- Si: the Si(001) surface with 1 B, 1 P and 3 H added, and 1 Si removed, structure 754ccd: PBEsol energy from the start -1.41 eV